Computed values

compound & space group & case & functional & remark & result \\
\hline
YSc2In2N5 & P-1 & - & WC & - & m_e* 0.45 mₑ \\
Cd₃MgZn₂O₆ & P31m, No. 157 & - & MACE-MPA-0 (machine-learned potential) & - & c44 21.19 GPa; isotropic Poisson ratio (VRH) 0.375; longitudinal sound velocity v_l (polycrystalline) 4.974 km s⁻¹; transverse elastic wave velocity in the polycrystal 2.226 km s⁻¹; θ_D from the mean sound velocity 306.2 K \\
GaS & - & 2D form, in the unit cell of GaSe & PET-OMat-S+D3(BJ) (machine-learned potential) & - & lowest optical phonon frequency at Γ (imaginary shown as negative) 65.35 cm^-1 \\
Ga5PAs4 & R3m & +1% biaxial strain in the (0001) plane & GFN1-xTB (tight binding) & - & atomic volume 24.0 Å^3/atom \\
CuNi₅O₈ & R3̄m, No. 166 & - & PBE+U & - & maximum atom-resolved spin moment 2.000 Bohr magnetons \\
CaZn₅O₆ & P31m, No. 157 & - & PBE+D4 & - & m_e* 0.20 mₑ \\
Cs₂Se & P6₃/mmc, No. 194 & - & LAK & doubtful: it includes the strain energy of another functional's geometry & enthalpy of formation -1.20 eV atom⁻¹ \\
TiCoSi & Pnma, No. 62 & +1.5% [010] uniaxial strain & DFT-LDA & - & atomic volume 12.4 Å^3/atom \\